tetragonal MnPd$_6$In in P4/mmm, neutral In vacancy defect ($\mathrm{Vac_{In}}$), 32-atom cell by MGGAC -> mean density of states in a window of roughly ±0.4 eV centred on E$_F$ 0.774 states/eV per atom, spin polarization P close to the Fermi level -15.22 %, cell spin magnetic moment 21.11 μ_B, maximum site-projected spin moment 4.216 μ_B
monoclinic ordered Mg$_{0.75}$Zn$_{0.25}$Te in Cm by evGW0@r2SCAN -> computed E$_{gap}$ 3.23 eV
orthorhombic ordered PbS$_{0.5}$Te$_{0.5}$ in Pmc2$_1$, Ga dopant on a Pb site ($\mathrm{Ga_{Pb}}$) (6-fold site), 1 in 16 by r²SCAN (remark: doubtful: the result may have an error that comes from the set-up or the analysis) -> mean dopant–neighbour distance over the 6 closest atoms 2.923 angstrom
Tl2PtCl5Br in I4mm by HSE -> computed E$_{gap}$ 2.76 eV
Ti$_2$InN MAX phase by r2SCAN+D3(BJ) -> mean density of states in a window of roughly ±0.4 eV centred on E$_F$ 0.493 states/eV per atom
CoPt5, (110) film, about 8 Å thick ({100} on the underlying cubic axes), with Fe for the outermost Co by r²SCAN -> magnetic moment per atom 0.62 Bohr magnetons per atom
cubic ScAuZnAl(110) surface in F$\bar{4}$3m, 4.5 Å film by r2SCAN+D3(BJ)-ATM+SOC -> mean density of states in a window of roughly ±0.2 eV centred on E$_F$ 0.750 states/eV per atom
Y3PdAl5 in P31m by DFT-LDA -> mean density of states in a window of roughly ±0.4 eV centred on E$_F$ 0.361 states/eV per atom
monoclinic Ca$_2$LaInSe$_4$ in P2/m by HSE -> electron band mass 0.47 m0
AgFeO2 in C2/c by HISS (remark: doubtful: the run may have ended in a false, metastable or unconverged electronic or spin state) -> maximum site-projected spin moment 0.949 μ_B
tetragonal Ti$_2$Au$_3$(100) surface in P4/nmm, 8.4 Å film by r²SCAN -> mean density of states in a window of roughly ±0.2 eV centred on E$_F$ 0.737 states/eV per atom, spin polarization P close to the Fermi level 6.05 %, maximum site-projected spin moment 1.283 μ_B
BiAlTe3 in P21/m, (010) surface, 4.1 Å film by r²SCAN -> E$_{vac}$ − E$_{CBM}$ 3.65 eV
PtAu3 in P-6m2 by GGA-PBEsol -> E$_f$ 0.03 eV/atom
MgZn2-type GdOs$_2$ by GGA-PBEsol -> mean density of states in a window of roughly ±0.4 eV centred on E$_F$ 0.963 states/eV per atom, spin polarization P close to the Fermi level 0.77 %, maximum site-projected spin moment 7.001 μ_B
monoclinic SnSi$_6$C(010) surface in Cm, 5.5 Å film by DFT-LDA (remark: doubtful: it includes the strain energy of another functional's geometry) -> surface energy σ 1.26 J/m^2
tetragonal K$_2$Mg$_2$AsBi in P4mm, Cu dopant on a Mg site ($\mathrm{Cu_{Mg}}$), 1 in 8 by r2SCAN+rVV10 (remark: doubtful) -> cell spin magnetic moment 0.331 μ_B, maximum site-projected spin moment 0.036 μ_B
ReO3-type ScF$_3$ by DFT-LDA (remark: doubtful) -> orientationally averaged effective hole mass (harmonic average) 3.335 m0
La3CoBi in I4/mcm by MACE-MPA-0 (machine-learned potential) (remark: doubtful) -> E$_f$ -0.52 eV/atom
Pb4SnTe5 in Immm by HSE -> computed maximum gap around the Fermi energy 0.898 eV, computed E$_{gap}$ (HOMO-LUMO) 0.898 eV [measured: Pb0.8Sn0.2Te (alloy, Fm-3m): band gap 0.21 eV (300 K, p-type, electrolyte contact, near-surface region, capacitance-voltage extrapolation)]
orthorhombic Al$_5$InP$_2$As$_3$Sb in Pmm2 by PET-OMAD-S (machine-learned potential) -> aggregate compressional wave velocity V$_P$ 5.361 km/s, transverse elastic wave velocity in the polycrystal 2.946 km/s, elastic Debye temperature θ$_D$ 340.2 K
tetragonal ordered YIn$_{0.2}$Al$_{0.8}$(110) surface in P4/mmm, 10.1 Å film by r²SCAN -> work function 3.31 eV
hexagonal HfMo$_2$N$_3$(10$\bar{1}$0) surface in P6$_3$22, 4.3 Å film by HISS -> work function 3.23 eV
BaMg2Ge2 in I4/mmm, (100) surface, 4.6 Å film by PET-OMat-S (machine-learned potential) -> surface energy σ 0.67 J/m^2
Hf3NbCN2 in Imm2, (010) surface, 6.8 Å film by vdW-DF-cx (remark: doubtful: it includes the strain energy of another functional's geometry) -> surface energy σ 1.92 J/m^2
Pb2CdSSe2 in Imm2, (100) surface, 10.3 Å film by r2SCAN+SOC (remark: doubtful: it includes the strain energy of another functional's geometry) -> surface energy σ 0.55 J/m^2
tetragonal YAg$_8$(110) surface in I4/mmm, 18.6 Å film by HISS -> mean density of states in a window of roughly ±0.2 eV centred on E$_F$ 0.370 states/eV per atom
V2Ir3Zn in P4/mmm, Au substituting for Zn, 1 in 4 by MS0 -> mean density of states in a window of roughly ±0.4 eV centred on E$_F$ 0.830 states/eV per atom
monoclinic Y$_3$Sc$_2$InN$_6$ in Cm by r²SCAN -> cell parameter a 17.26 angstrom, unit cell dimension b 3.351 angstrom, c-axis lattice parameter 5.824 angstrom
TaWN in P31m, neutral N vacancy (site 1 of 2), 27-atom cell, from the pure elements by PET-OMAD-S (machine-learned potential) -> formation enthalpy 1.84 eV
MgCd2Hg2Te5 in R3m, (11-20) surface, 6.9 Å film by r2SCAN+D4 -> computed E$_{gap}$ 1.57 eV
wurtzite InN, Bi dopant on an In site ($\mathrm{Bi_{In}}$), 1 in 18 by HSE -> computed maximum gap around the Fermi energy 0.628 eV, computed E$_{gap}$ (HOMO-LUMO) 0.628 eV [measured: undoped InN (P63mc): band gap 0.7 eV (approximate)]
monoclinic Zr$_3$FeCu(100) surface in C2/m, 15.7 Å film by r²SCAN -> work function 2.83 eV